Computed values

the second transition state in the aqueous cleavage of the Si-N bond of SiF3-N(SiH3)2 (a cluster model of silicon nitride) by water, 4 further explicit waters, in pure water, associative path; at this point: H transfer; ωB97M-V/SMD//B3LYP-D4; Si-N Wiberg bond order (bond to the leaving group) 0.72; intrinsic atomic orbital charge on the central Si 1.96 e; intrinsic atomic orbital charge on the leaving N -1.33 e